Simulation summary

a free-standing (-101) film of 8 cation layers cut from monoclinic (P21/c) Hf0.5Zr0.5O2, Hf and Zr in alternate planes, with 1 HCl taken up on each face per 35 Å² cell by r2SCAN+rVV10 (remark: not checked against measurements) -> mean nearest-neighbor cation–anion distance in cation layer 1 from the surface (two-face average) 2.138 Å, mean nearest-neighbor cation–anion distance in cation layer 2 from the surface (two-face average) 2.133 Å, mean nearest-neighbor cation–anion distance in cation layer 3 from the surface (two-face average) 2.135 Å, mean nearest-neighbor cation–anion distance in cation layer 4 from the surface (two-face average) 2.134 Å
C-type (bixbyite) Y2O3(111) without adsorbates, surface O atom (bonded to 4 Y; 1.6 Å below the surface's top heavy atom; one of 12 alike) by r2SCAN on r2SCAN+rVV10 geometries -> initial-state Bader charge of O (no core hole) -1.47 e, Bader atomic charge q(O) in the core-hole final state, hole charge counted -0.88 e, highest minus lowest initial-state O 1s core-level shift (CLS) among like atoms 0.38 eV